PtPdSi2 in Pmn21 (under +1.6% of biaxial strain in the (001) plane (on the ordered crystal's own axes)) was studied in DFT-LDA, where its mean density of states in a window of roughly ±0.4 eV centred on E_F equals 0.258 states/eV per atom.
A neutral Va_Au center in Au₃Be₄Mg in #146 (32 atoms/cell) was studied in DFT (r2SCAN), where its mean density of states in a window of roughly ±0.4 eV centred on E_F equals 0.210 states/eV per atom.
Within DFT (PBE), a P_O center (next to 4 Mg and 2 Zn) in ZnCrMg₆O₈ in #123 (1 out of 16) is found to have a mean density of states in a window of roughly ±0.4 eV centred on E_F of 0.038 states/eV per atom, a spin polarization near the Fermi level of 97.72 %, a net spin magnetic moment per cell of 7 μB and a highest spin magnetic moment among all atomic sites of 3.252 μB.
A neutral Se_Pt center in PtZrSe₃Te in #156 (24 atoms/cell) was studied in r2SCAN+D3(BJ) (remark: doubtful: the average over energy may be far from the value at the Fermi level itself, and can even change the other way), where its mean density of states in a window of roughly ±0.4 eV centred on E_F equals 0.204 states/eV per atom.
Within DFT (PBEsol), a neutral Va_Cu center (site 1 of 3) in Sn₃Cu₂Au in #2 (24 atoms/cell) is found to have a mean density of states in a window of roughly ±0.4 eV centred on E_F of 0.361 states/eV per atom.
A Cr_Fe center in Ni₃Co₃FeGe in #99 (1 out of 4) was studied in DFT (PBEsol) (remark: doubtful), where its mean density of states in a window of roughly ±0.4 eV centred on E_F equals 1.013 states/eV per atom, its spin polarization near the Fermi level equals -27.42 %, its net spin magnetic moment per cell equals 24.17 μB and its highest spin magnetic moment among all atomic sites equals 2.618 μB.
A15 PbNb₃ was studied in DFT (PBE) (remark: doubtful), where its mean density of states in a window of roughly ±0.4 eV centred on E_F equals 1.051 states/eV per atom.
A Co_Ru center in Ru₂Th in #141 (biaxial ε_∥ = +1% on (001), doping level 1/16) was studied in DFT (PBEsol), where its mean density of states in a window of roughly ±0.4 eV centred on E_F equals 1.137 states/eV per atom, its spin polarization near the Fermi level equals -3.64 %, its net spin magnetic moment per cell equals 1.385 μB and its highest spin magnetic moment among all atomic sites equals 0.678 μB.